Computed values

[HSE] hexagonal La2O3 (space group P-3m1), C on O's site, net spin 2 μB at charge +2 and 1 μB at charge +1 (remark: one charge is never the lowest (negative U); such barriers missed their lab check, and real ones can be far lower): Marcus barrier height for electron trapping at the defect with charge +2 = 0.35 eV
[rev-vdW-DF2] unmodified tantalum (110), ordered monolayer of the alcohol C12H26O (R-OH → RO* + ½ H2, R = dodecyl), coverage 3.72 molecules nm⁻², 2 per surface cell: gauche defect count of the molecular tails = 0 per cell, avg. no. of bonds to substrate = 3 per molecule, average adsorbate–substrate bond length d(O–Ta) = 2.23 angstrom